{"compound": "ordered CdS0.5Se0.5", "space_group": "P3m1", "system": "uniaxial strain ∥ [0001]: +1%", "method": "DFT (PBE)", "a [Å]": 4.278, "c lattice constant [Å]": 7.076, "ρ [g cm⁻³]": 4.973, "average nearest-neighbor distance [Å]": 2.605, "shortest bond length from Se to its first coordination sphere [Å]": 2.661, "longest Se–neighbour distance in the first coordination sphere [Å]": 2.698}